compound & space group & case & theory & remark & electronic density of states near the Fermi level (within about 0.2 eV) [states/eV per atom] \\
\hline
Y3Rh2Ag & P4/mmm & -0.75% biaxial strain in the (001) plane & PBEsol & doubtful & 0.730 \\